DFT results

Crystal & Space group & Case & Functional & Lowest optical phonon at the zone centre (negative if imaginary) [cm⁻¹] \\
\hline
AlGaP$_2$O$_8$ & C2, #5 & - & PET-OMat-S (machine-learned potential) & 53.28 \\
PtCu$_2$ & P$\bar{3}$m1, #164 & - & CHGNet 0.3.0 (machine-learned potential) & 68.71 \\
Ag$_2$CdSiSeTe$_3$ & Cm, #8 & under biaxial strain of -1.2% in the (100) plane & r2SCAN & 26.57 \\
Heusler FeCo2Ge & Fm-3m & +1.6% uniaxial strain along [111], other dimensions held & PBEsol & 197.3 \\
KAlSi & P6$_3$/mmc, #194 & - & PET-OMAD-S (machine-learned potential) & 70.98 \\
AuAgZnIn & F$\bar{4}$3m, #216 & - & HSE06 & 77.29 \\
Sb2SnSe5 & P1 & -2.4% biaxial strain in the (001) plane & r2SCAN+D3(BJ) & 38.06 \\
Hg$_2$Mg$_2$Se$_3$Te & P$\bar{4}$m2, #115 & under biaxial strain of -0.8% in the (100) plane & LDA & 15.07 \\